First-principles data

## solid HfF4 [C2/c], etch reaction HfF4(s) + CH3COOH(g) → HfF3(CH3COO)(g) + HF(g)
HSE06-D3(BJ)//r2SCAN+rVV10 results
remark: only r2SCAN+rVV10 has a lab check's verdict
overall energy of reaction per atom etched: 2.45 eV

## (-111) surface of β-ZrF4, reaction Zr* + 4 F* + 2 PMe3(g) → Zr vacancy + ZrF4(PMe3)2(g) at a top Zr atom (originally bonded to 6 F), A = 1.80 nm² per surface cell
HSE06-D3(BJ)//r2SCAN+rVV10 results
remark: not checked against measurements
overall energy of reaction per atom etched: 0.79 eV

## bulk LaF3 [P-3c1], etch reaction LaF3(s) + HCOOH(g) → LaF2(HCOO)(g) + HF(g)
ωB97M-V//r2SCAN+rVV10 results
remark: only r2SCAN+rVV10 has a lab check's verdict
overall energy of reaction per atom etched: 4.50 eV

## solid MgCl2 [R-3m], etch reaction MgCl2(s) + H(Me2amd)(g) → MgCl(Me2amd)(g) + HCl(g) (Me2amd = N,N'-dimethylacetamidinate)
HSE06-D3(BJ)//r2SCAN+rVV10 results
remark: only r2SCAN+rVV10 has a lab check's verdict
overall energy of reaction per atom etched: 2.89 eV

## (100) HfF4, reaction Hf* + 4 F* + 4 HBr(g) → Hf vacancy + HfBr4(g) + 4 HF(g) at a top Hf atom (originally bonded to 6 F), A = 1.52 nm² per surface cell
ωB97M-V//r2SCAN+rVV10 results
remark: r2SCAN+rVV10 missed its lab check on which materials etch
overall energy of reaction per atom etched: 4.45 eV

## fluorinated α-Al2O3(0001), with 10.2 F per nm², reaction Al* + 3 F* + 3 CH3OH(g) → Al vacancy + Al(OCH3)3(g) + 3 HF(g) at a top Al atom (originally bonded to 3 F and 3 O), in a rebuilt form of the surface, 1.37 nm² cell
rev-vdW-DF2//r2SCAN+rVV10 results
remark: r2SCAN+rVV10 missed its lab check on which materials etch; the starting site has a lower form; the surface has many rebuilt forms, and lower ones may exist
overall energy of reaction per atom etched: 5.51 eV

## (10-14) MnCl2, reaction Mn* + 2 Cl* + CH4(g) → Mn vacancy + MnCl(CH3)(g) + HCl(g) at a top Mn atom (originally bonded to 5 Cl), A = 1.58 nm² per surface cell
rev-vdW-DF2//r2SCAN+rVV10 results
remark: r2SCAN+rVV10 missed its lab check on which materials etch
overall energy of reaction per atom etched: 4.33 eV

## bulk AlF3 [R-3c], etch reaction AlF3(s) + 2 HNMe2(g) → AlF(NMe2)2(g) + 2 HF(g)
r2SCAN+rVV10 results
overall energy of reaction per atom etched: 5.44 eV